Ta(CH3O)4(NH3)* dissociation into Ta(CH3O)3(NH3)* + CH3O* on the nitrogen-terminated (10-11) surface of ε-TaN by rev-vdW-DF2 (remark: this method missed its lab check; the barrier may be too low, as DFT didn't follow the whole path) => ETS − EIS, with the adsorbed reactant as initial state 0.38 eV
Ba,Ta-codoped polar orthorhombic ZrO2 (Pca2₁) with 3.12% Ba and 6.25% Ta on the cation sites, stress-free boundary conditions, one quasirandom Zr29Ta2BaO64 simulation cell, whole-cell polarization switching that swaps polar and spacer layers by r2SCAN+rVV10 (remark: not checked against measurements) => polarisation switching barrier 38.3 meV per formula unit, energy of the switched state referenced to the as-built state, dopants staying on the same sites 0.3 meV per formula unit, spontaneous polarization Ps (half the switched charge along c) 53.4 μC/cm2